{"formula": "NiPt3Si4", "sg": "Pm", "case": "As substitutional on Si (AsSi) (next to 1 Ni, 5 Pt and 2 Si), doped with 25% arsenic", "xc": "r2SCAN", "DOS near E_F (about ±0.4 eV) [states/eV per atom]": 0.313}
{"formula": "NiPt7", "sg": "P4/mmm", "case": "far pair", "xc": "r2SCAN", "DOS near E_F (about ±0.4 eV) [states/eV per atom]": 1.290, "electron spin polarization in an energy window around E_F [%]": -25.56, "total spin moment m_s of the cell [μ_B]": 5.992, "max. atomic spin moment m_s [μ_B]": 1.067}
{"formula": "CeMg2Si2-type BaPd2As2", "case": "K substitutional on Ba (KBa), doped with 25% potassium", "xc": "rev-vdW-DF2", "DOS near E_F (about ±0.4 eV) [states/eV per atom]": 0.621}
{"formula": "Fe3O4", "sg": "F-43m", "xc": "r2SCAN", "DOS near E_F (about ±0.4 eV) [states/eV per atom]": 0.413, "electron spin polarization in an energy window around E_F [%]": -95.04, "max. atomic spin moment m_s [μ_B]": 3.714, "experimental value": "Fe3O4 (Fd-3m): ordered moment = 4 μB (powder, for Fe, 298 K, A (tetrahedral) site, room temperature uncertain)"}
{"formula": "FeB-type TiSi", "sg": "Pnma", "xc": "LAK", "DOS near E_F (about ±0.4 eV) [states/eV per atom]": 0.327}
{"formula": "YScB4", "sg": "Immm", "xc": "PBEsol", "DOS near E_F (about ±0.4 eV) [states/eV per atom]": 0.318, "direction-averaged ω_p [eV]": 5.235, "ρ × λ (directional average) [10⁻¹⁶ Ω m²]": 10.81, "energy of mixing ΔE_mix (reference states: ScB2 and YB2, both in space group P6/mmm) [meV per atom]": 39.53}
{"formula": "Zn5Ga", "sg": "P-6m2", "xc": "PBEsol", "DOS near E_F (about ±0.4 eV) [states/eV per atom]": 0.266}
{"formula": "AgAl3", "sg": "P4/mmm", "case": "neutral interstitial C (C_i), 32-atom supercell at -1% (001) epitaxial strain", "xc": "TPSS", "DOS near E_F (about ±0.4 eV) [states/eV per atom]": 0.306}
{"formula": "HfTi2NbN4", "sg": "Pmm2", "xc": "PBEsol", "DOS near E_F (about ±0.4 eV) [states/eV per atom]": 0.410}
{"formula": "SnSi4C3Ge2", "sg": "P3m1", "case": "neutral Si-on-Ge antisite (3-fold site), 30-atom cell", "xc": "PBE", "DOS near E_F (about ±0.4 eV) [states/eV per atom]": 0.151}
{"formula": "CsOs2O6", "sg": "I41/amd", "xc": "PBE+rVV10L", "DOS near E_F (about ±0.4 eV) [states/eV per atom]": 0.606}
{"formula": "MgCu2-type ZrFe2", "case": "Pt substitutional on Fe (PtFe), 1/16 substitution", "xc": "PBEsol", "DOS near E_F (about ±0.4 eV) [states/eV per atom]": 1.010, "electron spin polarization in an energy window around E_F [%]": -20.23, "total spin moment m_s of the cell [μ_B]": 21.94, "max. atomic spin moment m_s [μ_B]": 1.732}
{"formula": "Si2CGe", "sg": "P3m1", "case": "neutral vacancy on the Ge sublattice (VGe) (site 2 of 3), 36 atoms per supercell", "xc": "PBE", "DOS near E_F (about ±0.4 eV) [states/eV per atom]": 0.159}
{"formula": "Pd5InP", "sg": "P4/mmm", "case": "S substitutional on P (SP), 1/4 substitution", "xc": "PBEsol", "DOS near E_F (about ±0.4 eV) [states/eV per atom]": 0.257}
{"formula": "Ta2NbWAl12", "sg": "Pmmm", "case": "Zn substitutional on Al (ZnAl) (site 1 of 6), 1/24 substitution", "xc": "r2SCAN+SOC", "DOS near E_F (about ±0.4 eV) [states/eV per atom]": 0.150}
{"formula": "Ti2AlC MAX phase", "sg": "P63/mmc", "case": "Mn substituting for Ti, 1 in 16", "xc": "PBEsol", "DOS near E_F (about ±0.4 eV) [states/eV per atom]": 0.452, "electron spin polarization in an energy window around E_F [%]": 5.64, "total spin moment m_s of the cell [μ_B]": 1.153, "max. atomic spin moment m_s [μ_B]": 0.981}